DFT results

C4H10S (space group P1) was studied in rVV10, where its lattice parameter a equals 4.945 angstrom, its unit cell dimension b equals 5.625 angstrom, its c-axis lattice parameter equals 9.718 angstrom, its mass density equals 1.111 g cm⁻³ and its average nearest-neighbor distance equals 1.134 angstrom. Within HSE06, TiCuInCl6 (space group P312) is found to have a lattice parameter a of 6.448 angstrom, a c-axis lattice parameter of 6.887 angstrom, a mass density of 2.940 g cm⁻³, an average nearest-neighbor distance of 2.462 angstrom, a minimum first-shell distance around Cu of 2.546 angstrom and a maximum first-shell bond length around copper of 2.546 angstrom.